Formula & Symmetry & System & Theory & Remark & Result \\
\hline
zinc-blende AlSb & - & (1 1 0)-oriented surface, t$_{film}$ = 13.2 Å & PW91 & doubtful: it includes the strain energy of another functional's geometry & surface energy σ 0.60 J/m^2 \\
Sn1 Te8 Ti2 Zr1 & P2/m, No. 10 & - & r2SCAN+rVV10 & - & electronic density of states near the Fermi level (within about 0.4 eV) 0.431 states/eV per atom \\